First-principles data

tetragonal Pt2Si (diplatinum silicide) (I4/mmm, no. 139), freestanding 0.2-nm-thick (112)-oriented thin film, 1 atom thick, at 300 K, current in the [11-1] direction
functional: PBEsol + non-self-consistent spin-orbit coupling on rescaled r2SCAN geometries
remark: not checked against measurements
width-normalised ballistic conductance for a chemical potential shift of -0.2 eV: 2.28 G₀/nm
width-normalised ballistic conductance for a chemical potential shift of -0.1 eV: 2.50 G₀/nm
width-normalised ballistic conductance for a chemical potential shift of +0.1 eV: 2.86 G₀/nm
width-normalised ballistic conductance for a chemical potential shift of +0.2 eV: 3.16 G₀/nm

tetragonal CuAl2 (copper dialuminide) (I4/mcm, no. 140), freestanding 1.12-nm-thick (101)-oriented thin film, 18 atomic layers thick, terminated on each side by Al 0.34 Å above the next Cu plane before relaxation, ordered top-side O adsorption at 4.3×10¹⁴ atoms/cm², [1-1-1] transport at 300 K
functional: RPBE on rescaled r2SCAN geometries
remark: not checked against measurements
width-normalised ballistic conductance for a chemical potential shift of -0.2 eV: 7.01 G₀/nm
width-normalised ballistic conductance for a chemical potential shift of -0.1 eV: 6.83 G₀/nm
width-normalised ballistic conductance for a chemical potential shift of +0.1 eV: 6.78 G₀/nm
width-normalised ballistic conductance for a chemical potential shift of +0.2 eV: 6.31 G₀/nm

WC (P-6m2), free-standing 1.28 nm thick (0001) film, 9 atomic layers, both faces W-terminated, with 6.8 H atoms/nm² adsorbed in an ordered layer on the top face, 300 K, current along [11-20]
functional: RPBE on rescaled r2SCAN geometries
remark: not checked against measurements
width-normalised ballistic conductance for a chemical potential shift of -0.2 eV: 6.55 G₀/nm
width-normalised ballistic conductance for a chemical potential shift of -0.1 eV: 6.43 G₀/nm
width-normalised ballistic conductance for a chemical potential shift of +0.1 eV: 6.83 G₀/nm
width-normalised ballistic conductance for a chemical potential shift of +0.2 eV: 7.14 G₀/nm

hexagonal Pd2Si (palladium silicide) (P-62m, no. 189), freestanding 0.32-nm-thick (11-20)-oriented thin film, 5 atomic layers thick, different top and bottom surfaces, top Pd-terminated and truncated 0.44 Å above the next Pd layer down, conduction along [1-100] at 300 K
functional: PBEsol on rescaled r2SCAN geometries
remark: not checked against measurements
width-normalised ballistic conductance for a chemical potential shift of -0.1 eV: 1.35 G₀/nm

Nb (Im-3m), free-standing 0.7 nm thick (110) film, 3 atomic layers, with 6.4 F atoms/nm² adsorbed in an ordered layer on the top face, 300 K, current along [001]
functional: r2SCAN
remark: not checked against measurements
width-normalised ballistic conductance for a chemical potential shift of -0.2 eV: 12.6 G₀/nm
width-normalised ballistic conductance for a chemical potential shift of -0.1 eV: 12.4 G₀/nm
width-normalised ballistic conductance for a chemical potential shift of +0.1 eV: 11.7 G₀/nm
width-normalised ballistic conductance for a chemical potential shift of +0.2 eV: 11.7 G₀/nm

Ru2Al3 (I4/mmm), free-standing 0.87 nm thick (110) film, 4 atomic layers, 300 K, current along [1-10]
functional: PBEsol on rescaled r2SCAN geometries
remark: not checked against measurements
G_ball/W: 5.97 G₀/nm
specific ballistic conductance G_b/A: 0.532 ×10¹⁵ S/m²
(G_bal/A)/(G_bal/A)_bulk: 1.03
fraction of bulk conductivity at the same constant scattering time: 0.690

hexagonal TaSi2 (tantalum disilicide) (P6222, no. 180), freestanding 1.31-nm-thick (0001)-oriented thin film, 6-atomic-layer film with current flowing along [10-10] at 300 K
functional: r2SCAN
remark: not checked against measurements
width-normalised ballistic conductance for a chemical potential shift of -0.2 eV: 9.54 G₀/nm
width-normalised ballistic conductance for a chemical potential shift of -0.1 eV: 9.07 G₀/nm
width-normalised ballistic conductance for a chemical potential shift of +0.1 eV: 9.07 G₀/nm
width-normalised ballistic conductance for a chemical potential shift of +0.2 eV: 8.77 G₀/nm

orthorhombic Ru2Si (Pnma, no. 62), freestanding 0.2-nm-thick (010)-oriented thin film, 1 atom thick, at 300 K, current in the [001] direction
functional: PBEsol on rescaled r2SCAN geometries
remark: not checked against measurements
G_ball/W: 1.81 G₀/nm
specific ballistic conductance G_b/A: 0.704 ×10¹⁵ S/m²
(G_bal/A)/(G_bal/A)_bulk: 1.29
fraction of bulk conductivity at the same constant scattering time: 1.17
majority-spin ballistic conductance fraction G_maj/(G_maj + G_min): 54 %

orthorhombic Ni2Si (dinickel silicide) (Pnma, no. 62), freestanding 0.74-nm-thick (100)-oriented thin film, atomic layers: 18, termination: Ni on both faces, as-cut spacing to next Ni layer: 0.63 Å, temperature: 300 K, transport direction: [010]
functional: r2SCAN
remark: not checked against measurements
G_ball/W: 7.33 G₀/nm
specific ballistic conductance G_b/A: 0.767 ×10¹⁵ S/m²
(G_bal/A)/(G_bal/A)_bulk: 1.18
fraction of bulk conductivity at the same constant scattering time: 1.05

NbAs (I41md), free-standing 1.13 nm thick (112) film, 10 atomic layers, unlike faces with the top one Nb-terminated, with 3.2 O atoms/nm² adsorbed in an ordered layer on the top face, 300 K, current along [11-1]
functional: RPBE on rescaled r2SCAN geometries
remark: not checked against measurements; functionals differ widely on its moments
width-normalised ballistic conductance for a chemical potential shift of -0.2 eV: 1.27 G₀/nm
width-normalised ballistic conductance for a chemical potential shift of -0.1 eV: 2.13 G₀/nm
width-normalised ballistic conductance for a chemical potential shift of +0.1 eV: 2.15 G₀/nm
width-normalised ballistic conductance for a chemical potential shift of +0.2 eV: 2.63 G₀/nm

MoP (P-6m2), free-standing 0.84 nm thick (10-10) film, 6 atomic layers, unlike faces with the top one P-terminated, with 9.7 O atoms/nm² adsorbed in an ordered layer on the top face, 300 K, current along [1-210]
functional: r2SCAN
remark: not checked against measurements
width-normalised ballistic conductance for a chemical potential shift of -0.2 eV: 5.31 G₀/nm
width-normalised ballistic conductance for a chemical potential shift of -0.1 eV: 5.63 G₀/nm
width-normalised ballistic conductance for a chemical potential shift of +0.1 eV: 5.63 G₀/nm
width-normalised ballistic conductance for a chemical potential shift of +0.2 eV: 5.58 G₀/nm

cubic HfN (hafnium nitride) (Fm-3m, no. 225), freestanding 1.13-nm-thick (100)-oriented thin film, 5-atomic-layer film with current flowing along [011] at 300 K
functional: PBEsol + non-self-consistent spin-orbit coupling on rescaled r2SCAN geometries
remark: not checked against measurements
width-normalised ballistic conductance for a chemical potential shift of -0.2 eV: 14.1 G₀/nm
width-normalised ballistic conductance for a chemical potential shift of -0.1 eV: 14.1 G₀/nm
width-normalised ballistic conductance for a chemical potential shift of +0.1 eV: 13.7 G₀/nm
width-normalised ballistic conductance for a chemical potential shift of +0.2 eV: 14.2 G₀/nm

NbP (I41md), free-standing 0.66 nm thick (112) film, 6 atomic layers, unlike faces with the top one Nb-terminated, with 3.4 H atoms/nm² adsorbed in an ordered layer on the top face, 300 K, current along [1-10]
functional: r2SCAN
remark: not checked against measurements; very sensitive to the Fermi level
width-normalised ballistic conductance for a chemical potential shift of -0.2 eV: 1.08 G₀/nm
width-normalised ballistic conductance for a chemical potential shift of -0.1 eV: 1.88 G₀/nm
width-normalised ballistic conductance for a chemical potential shift of +0.1 eV: 3.58 G₀/nm
width-normalised ballistic conductance for a chemical potential shift of +0.2 eV: 4.07 G₀/nm

cubic AuAl2 (purple plague) (Fm-3m, no. 225), freestanding 2.34-nm-thick (110)-oriented thin film, 11-atomic-layer film with current flowing along [1-10] at 300 K
functional: PBEsol on rescaled r2SCAN geometries
remark: not checked against measurements
width-normalised ballistic conductance for a chemical potential shift of -0.2 eV: 19.9 G₀/nm
width-normalised ballistic conductance for a chemical potential shift of -0.1 eV: 19.8 G₀/nm
width-normalised ballistic conductance for a chemical potential shift of +0.1 eV: 19.5 G₀/nm
width-normalised ballistic conductance for a chemical potential shift of +0.2 eV: 19.1 G₀/nm

cubic TaC (tantalum carbide) (Fm-3m, no. 225), freestanding 2.23-nm-thick (100)-oriented thin film, 10-atomic-layer film with current flowing along [011] at 300 K
functional: PBEsol on rescaled r2SCAN geometries
remark: not checked against measurements
G_ball/W: 29.0 G₀/nm
specific ballistic conductance G_b/A: 1.01 ×10¹⁵ S/m²
(G_bal/A)/(G_bal/A)_bulk: 0.934
fraction of bulk conductivity at the same constant scattering time: 0.852

OsSi (Pm-3m), free-standing 1.78 nm thick (111) film, 21 atomic layers, both faces Si-terminated, 300 K, current along [10-1]
functional: r2SCAN
remark: not checked against measurements
G_ball/W: 10.6 G₀/nm
specific ballistic conductance G_b/A: 0.463 ×10¹⁵ S/m²
(G_bal/A)/(G_bal/A)_bulk: 1.01
fraction of bulk conductivity at the same constant scattering time: 0.752